| formula | case | theory | remark | ΔEB(F 1s) relative to the perfect crystal (initial state, mean of 3 atoms 2.4 Å from the defect centre) [eV] | ΔEB(Ca 2p) relative to the perfect crystal (initial state, mean of 3 atoms 2.9 Å from the defect centre) [eV] | ΔEB(F 1s) relative to the perfect crystal (initial state, mean of 3 atoms 3.0 Å from the defect centre) [eV] | initial-state ΔEB(F 1s) w.r.t. perfect crystal (avg. of 3 atoms at r = 3.6 Å from defect center, lower-valued of 2 site types at this r) [eV] | initial-state ΔEB(F 1s) w.r.t. perfect crystal (one atom at r = 3.6 Å from defect center, higher-valued of 2 site types at this r) [eV] | F 1s XPS binding energy shift from the pristine host (initial-state approximation, one atom 4.0 Å away from the defect center) [eV] |
|---|---|---|---|---|---|---|---|---|---|
| fluorite CaF2 | La-O pair (La_Ca–O_F), q = 0 | r2SCAN meta-GGA | such values missed their lab check, which had only other elements | 0.33 | -0.32 | 0.41 | -0.16 | 0.26 | -0.06 |